DFT results

| Crystal | Space group | Method | Result |
|---|---|---|---|
| orthorhombic FePtCo14 | No. 38 | PBEsol+DMFT | largest lasting moment of a d shell in the paramagnet 2.150 μB; largest instantaneous moment of a d shell 2.563 μB |
| tetragonal TiGe2 | No. 139 | PBEsol+DMFT | largest lasting moment of a d shell in the paramagnet 0.211 μB; largest instantaneous moment of a d shell 1.648 μB; mass enhancement of the quasiparticles 1.156 |